Simulation summary

When Li$_2$TiTaIr$_2$Ga$_2$ (space group P$\bar{4}$m2, tetragonal) is calculated with r2SCAN meta-GGA, the real part of the dielectric function at 633 nm is 29 and the imaginary relative permittivity (2nk) at 633 nm is 13.
We ran r2SCAN meta-GGA on scandium zirconium indium nitride (Sc$_2$ZrInN) (space group P4/mmm, tetragonal) and found that its real part of the dielectric function at 633 nm is 16 and its imaginary relative permittivity (2nk) at 633 nm is 26.
When intermetallic Sr$_3$PtAu$_2$ (space group Cmmm, orthorhombic) is calculated with r2SCAN meta-GGA, the real part of the dielectric function at 633 nm is 1.7 and the imaginary relative permittivity (2nk) at 633 nm is 12.
We ran r2SCAN meta-GGA on intermetallic Mg$_5$Rh$_4$Pd (space group P4/mmm, tetragonal) and found that its real part of the dielectric function at 633 nm is -7.9 and its imaginary relative permittivity (2nk) at 633 nm is 15.
We ran r2SCAN meta-GGA on intermetallic YIrAl$_4$ (space group Pmma, orthorhombic) and found that its real part of the dielectric function at 633 nm is 4.4 and its imaginary relative permittivity (2nk) at 633 nm is 33.
We ran r2SCAN meta-GGA on ordered AuGa$_{0.5}$Al$_{0.5}$ (space group R3m, rhombohedral) and found that its real part of the dielectric function at 633 nm is -25 and its imaginary relative permittivity (2nk) at 633 nm is 20.
We ran r2SCAN meta-GGA on zirconium nickel silicide (ZrNiSi) (space group P2$_1$/m, monoclinic) and found that its real part of the dielectric function at 633 nm is 5.5 and its imaginary relative permittivity (2nk) at 633 nm is 22.
We ran r2SCAN meta-GGA on scandium aluminum carbide (Sc$_3$AlC$_4$) (space group Immm, orthorhombic) and found that its real part of the dielectric function at 633 nm is 1.6 and its imaginary relative permittivity (2nk) at 633 nm is 11.
When Ca2NiCuGa (space group Imm2) is calculated with r2SCAN meta-GGA, the real part of the dielectric function at 633 nm is -4.4 and the imaginary relative permittivity (2nk) at 633 nm is 13.
We ran r2SCAN meta-GGA on Hf6CuSb2 (space group P-62m) and found that its real part of the dielectric function at 633 nm is 2.9 and its imaginary relative permittivity (2nk) at 633 nm is 18.
We ran r2SCAN meta-GGA on Ag5Zn2Al (space group Pbam) and found that its real part of the dielectric function at 633 nm is -14 and its imaginary relative permittivity (2nk) at 633 nm is 14.
We ran r2SCAN meta-GGA on ordered Hf$_{2.5}$Ti$_{0.5}$In (space group I4/mmm, tetragonal) and found that its real part of the dielectric function at 633 nm is 1.6 and its imaginary relative permittivity (2nk) at 633 nm is 23.
When lanthanum palladium germanide (La$_4$PdGe$_2$) (space group I$\bar{4}$2d, tetragonal) is calculated with r2SCAN meta-GGA, the real part of the dielectric function at 633 nm is 3.3 and the imaginary relative permittivity (2nk) at 633 nm is 20.
When platinum diarsenide (PtAs$_2$) (space group Pnnm, orthorhombic) is calculated with r2SCAN meta-GGA, the real part of the dielectric function at 633 nm is 21 and the imaginary relative permittivity (2nk) at 633 nm is 22.
We ran r2SCAN meta-GGA on intermetallic Zr$_3$AgGa$_3$ (space group C2/m, monoclinic) and found that its real part of the dielectric function at 633 nm is -0.47 and its imaginary relative permittivity (2nk) at 633 nm is 15.
We ran r2SCAN meta-GGA on Zr4Rh7Ga6 (space group Im-3m) and found that its real part of the dielectric function at 633 nm is 11 and its imaginary relative permittivity (2nk) at 633 nm is 25.